{"compound": "Ni6TaTe2", "space_group": "I4mm, #107", "method": "DFT-r2SCAN", "shear modulus [GPa]": 54, "Young's modulus [GPa]": 142}
{"compound": "Ta3Hf5N12", "space_group": "R-3, #148", "method": "DFT-r2SCAN", "shear modulus [GPa]": 113, "Young's modulus [GPa]": 296}
{"compound": "magnesium heptaboride (MgB7)", "space_group": "Cmmm, #65", "method": "r²SCAN+rVV10", "shear modulus [GPa]": 142, "Young's modulus [GPa]": 337}
{"compound": "MgBa2TeS2", "space_group": "Pnma, #62", "method": "r²SCAN+rVV10", "shear modulus [GPa]": 23, "Young's modulus [GPa]": 59}